- α-Ga$_2$O$_3$ (R-3c) doped with Nb on 1.56% of the Ga sites (6.5×10²⁰ cm⁻³), periodic neutral impurities, r2SCAN lattice of the undoped host, spin-orbit coupling neglected: TASK on r2SCAN geometries (remark: not checked against measurements) proportion of the CBM wavefunction residing on Nb 0.2 %, conduction band edge spin splitting (minority minus majority) 0.017 eV